At the HSE06 level, N on O's site with added H near the interface of amorphous Al2O3 on amorphous InGaZnO4 (6.6 Å into the amorphous InGaZnO4 from interface 2) (remark: one site in one model; one charge is only metastable; the glass itself may hold the carrier; includes a wider rearrangement of the stack; its depth differs with its charge; this method missed its lab check) shows an ε(+2/+1) − E_VBM, a-InGaZnO4 of 2.68 eV.

According to r2SCAN, a missing silicon atom with added H near the interface of amorphous SiO2 on amorphous InGaZnO4 (1.8 Å into the amorphous SiO2 from interface 1) (remark: one site in one model; includes a wider rearrangement of the stack; the same calculation in HSE06 missed its lab check) has an ε(+1/-1) − E_VBM, a-InGaZnO4 of 1.08 eV.

According to HISS, O_i point defect near the interface of a-HfO2 on a-InGaZnO4 (0.0 Å into the amorphous HfO2 from interface 1, bonded to 2 O at charge +2, bonded to 1 Ga + 1 Hf + 1 Zn at charge -2) (remark: one site in one model; includes a wider rearrangement of the stack; the defect moves or rebonds away from this site; the same calculation in HSE06 missed its lab check) has an ε(+1/0) − E_VBM, a-InGaZnO4 of 1.47 eV.